DFT results

## AuAsTe [C2/m], (100) surface, 11.5 Å film
PET-OMAD-S (machine-learned potential) results
specific surface energy: 0.5 J m⁻²

## copper indium sulfide (CuInS<sub>2</sub>) [Pna2<sub>1</sub>], (0 1 0)-oriented surface, 15.5 Å thick
HSE06 results
specific surface energy: 0.4 J m⁻²

## (0 1 0) Ag<sub>2</sub>HgSiS<sub>3</sub>Se surface [Cm], 7.9 Å thick
PET-MAD-S 1.6 (machine-learned potential) results
specific surface energy: 0.3 J m⁻²

## (1 1 0) intermetallic SrMgLaIn surface [F-43m], 8.4 Å thick
PET-OMAD-S (machine-learned potential) results
specific surface energy: 0.6 J m⁻²